First-principles data

r²SCAN run on CaO2 in C2/c finished: volume per atom = 12.3 Å³/atom
r²SCAN run on MgAl10O16 in R3m finished: mean coefficient of linear thermal expansion at 1000 K = 7.7 ×10⁻⁶ K⁻¹, mean coefficient of linear thermal expansion at 1300 K = 7.9 ×10⁻⁶ K⁻¹